Calculated properties

monoclinic ZrO2 (P21/c), La on Zr's site next to Nb on Zr's site, charge -1, spin 1/2, about C1 symmetry, nucleus: Zr with 7 O at 2.06 to 2.27 Å, 3.4 Å from the atom with the most spin by HSE06 hybrid DFT (remark: hardly checked against measurements for such a metal; the isotropic part lacks core polarization) -> axial hyperfine parameter b of ⁹¹Zr (defined by A∥ = a + 2b) -0.51 MHz
single Si atom adsorbed on clean MgO(100) by r2SCAN+rVV10 (remark: this method missed its lab check on barriers; assumes that the spin changes freely along the path) -> hopping barrier along the easiest diffusion direction 1.045 eV
[Cu(C$_{3}$H$_{4}$N$_{2}$)$_{3}$]+ in water, trigonal planar, singlet, ligand bound by 3 ring N, protonated at ring N ×3; ligand, in any protonation state: imidazole by B3LYP-D4/C-PCM with no outer waters -> N–H bond length for the most positively charged H 1.018 angstrom, ZPE 574.8 kJ/mol, copper coordination number (CN) 3
rutile SnO$_{2}$ (P4$_{2}$/mnm), point defect C$_\text{O}$, net spin 1 μB at charge +5 and 0 μB at charge +4, in a metastable form at charge +4 by DD-r2SCAN (remark: it has rearranged away from the named sites; one charge is never the lowest (negative U); the same atoms are lower as another defect; an unsure charge correction; such values missed their lab check) -> Franck–Condon relaxation energy in charge state +5 after a vertical transition from charge state +4 1.09 eV, HR factor, q = +5, starting at the q = +4 geometry 50, ħω_eff, charge state q = +5, along the +5/+4 configuration coordinate 17 meV, Franck–Condon relaxation energy in charge state +4 after a vertical transition from charge state +5 0.77 eV, HR factor, q = +4, starting at the q = +5 geometry 31, ħω_eff, charge state q = +4, along the +5/+4 configuration coordinate 18 meV